Simulation summary

When a neutral Se vacancy defect (site 3 of 4) in Cd3 S1 Se2 in P3m1, no. 156 (36 atoms per supercell, pure elements as reference) is calculated with PBEsol, the defect formation enthalpy ΔHf is 2.66 eV.
When a neutral Cu antisite on the Mg site (site 2 of 3) in Cu1 Mg3 Pd1 in Cmcm, no. 63 (30 atoms per supercell, pure elements as reference) is calculated with HSE06 (remark: doubtful: it includes the strain energy of another functional's geometry), the defect formation enthalpy ΔHf is 0.67 eV.
We ran HSE06 on a neutral Sc vacancy (next to 3 Si and 3 Te) in Sc8Si3Te4Se in R-3m (32-atom cell, from the pure elements) (remark: doubtful: it includes the strain energy of another functional's geometry) and found that its defect formation enthalpy ΔHf is 3.79 eV.
When a neutral Se-on-Mo antisite (next to 3 S and 3 Te) in Mo2S2SeTe in P3m1 (24-atom cell, from the pure elements) is calculated with PET-OMat-S+D3(BJ) (machine-learned potential), the defect formation enthalpy ΔHf is 4.16 eV.
When a neutral Pd antisite on the Pt site (site 2 of 5) in Mn1 Pd1 Pt14 in P4/mmm, no. 123 (32 atoms per supercell, pure elements as reference) is calculated with BEEF-vdW (remark: doubtful: it includes the strain energy of another functional's geometry), the defect formation enthalpy ΔHf is -0.23 eV.
We ran r2SCAN on a neutral Bi antisite on the Ca site in Bi1 C1 Ca1 La2 in P4/mmm, no. 123 (30 atoms per supercell, pure elements as reference) and found that its defect formation enthalpy ΔHf is 0.16 eV.
We ran r2SCAN on a neutral Hg-on-Te antisite (next to 1 Cd, 1 Hg and 2 Zn) in Cd2HgZnTe4 in Pm (32-atom cell, from the pure elements) and found that its defect formation enthalpy ΔHf is 2.16 eV.
When a neutral Ta vacancy defect in C5 Ta2 Ti8 in P-1, no. 2 (30 atoms per supercell, pure elements as reference) is calculated with vdW-DF2 (remark: doubtful: it includes the strain energy of another functional's geometry), the defect formation enthalpy ΔHf is 2.79 eV.
When a neutral Na vacancy defect (next to 2 F and 5 O) in F3 Na2 O4 S1 V1 in P-1, no. 2 (44 atoms per supercell, pure elements as reference) is calculated with r²SCAN+rVV10 (remark: doubtful: it includes the strain energy of another functional's geometry), the defect formation enthalpy ΔHf is 3.76 eV.
When a neutral Ge antisite on the Ta site in Ge1 Ta1 Y1 in I4/mmm, no. 139 (30 atoms per supercell, pure elements as reference) is calculated with PBEsol, the defect formation enthalpy ΔHf is -0.02 eV.
We ran rev-vdW-DF2 on the neutral Sr self-interstitial in Ra1 S4 Sr3 in Cmmm, no. 65 (32 atoms per supercell, pure elements as reference) (remark: doubtful: it includes the strain energy of another functional's geometry) and found that its defect formation enthalpy ΔHf is 3.66 eV.
When a neutral S vacancy (next to 2 Cd and 2 Zn) in Cd3ZnS4 in Amm2 (32-atom cell, from the pure elements) is calculated with r²SCAN+SOC (remark: doubtful: it includes the strain energy of another functional's geometry), the defect formation enthalpy ΔHf is 3.33 eV.
When a neutral Ge vacancy defect (next to 1 Si and 3 Sn) in Ge2 Si1 Sn1 in P3m1, no. 156 (32 atoms per supercell, pure elements as reference) is calculated with MACE-MPA-0 (machine-learned potential), the defect formation enthalpy ΔHf is 0.83 eV.
We ran PBEsol on a neutral La antisite on the Ca site in Ca1 La1 Zn1 in I4mm, no. 107 (27 atoms per supercell, pure elements as reference) and found that its defect formation enthalpy ΔHf is 0.02 eV.
We ran HSE06 on a neutral Bi vacancy in Bi2Pd in Fm-3m (24-atom cell, Pd-rich) (remark: doubtful: it includes the strain energy of another functional's geometry) and found that its defect formation enthalpy ΔHf is 0.81 eV.
When a neutral W vacancy defect in Nb1 O4 W1 in I4_1md, no. 109 (36 atoms per supercell, pure elements as reference) is calculated with PET-OMAD-S (machine-learned potential), the defect formation enthalpy ΔHf is 1.11 eV.
We ran r2SCAN on a neutral In-on-La antisite in La3RhIn3Si2 in P31m (27-atom cell, from the pure elements) and found that its defect formation enthalpy ΔHf is 2.36 eV.
When a neutral Sc vacancy defect (site 2 of 3) in In1 N4 Sc3 in Cmmm, no. 65 (32 atoms per supercell, pure elements as reference) is calculated with r²SCAN+D3(BJ) (remark: doubtful: it includes the strain energy of another functional's geometry), the defect formation enthalpy ΔHf is 10.16 eV.
We ran r²SCAN+rVV10 on a neutral Cu antisite on the Au site (next to 3 Bi, 2 Cu and 3 Sn) in Au2 Bi1 Cu2 Sn3 in P3m1, no. 156 (32 atoms per supercell, pure elements as reference) and found that its defect formation enthalpy ΔHf is 0.38 eV.
We ran r2SCAN on a neutral Mn vacancy defect (site 1 of 2) in Mn2 O6 Sn1 Zn1 in R3, no. 146 (40 atoms per supercell, pure elements as reference) and found that its defect formation enthalpy ΔHf is 4.06 eV.
When a neutral Te vacancy defect (next to 2 Mo and 1 W) in Mo3 Se6 Te2 W1 in Pm, no. 6 (24 atoms per supercell, pure elements as reference) is calculated with r²SCAN+rVV10, the defect formation enthalpy ΔHf is 2.44 eV.
When a neutral Tl antisite on the Te site (site 2 of 2) in Cu2 Ge1 Te4 Tl2 in Fmm2, no. 42 (36 atoms per supercell, pure elements as reference) is calculated with LDA (remark: doubtful: it includes the strain energy of another functional's geometry), the defect formation enthalpy ΔHf is 0.96 eV.
When neutral O at an interstitial site in C5 Hf1 Zr4 in C2/m, no. 12 (30 atoms per supercell, pure elements as reference) is calculated with SevenNet-0 (machine-learned potential), the defect formation enthalpy ΔHf is 0.03 eV.
We ran PBEsol on a neutral Sn vacancy defect in Ba3 S4 Sn1 in Pmm2, no. 25 (32 atoms per supercell, pure elements as reference) and found that its defect formation enthalpy ΔHf is 0.83 eV.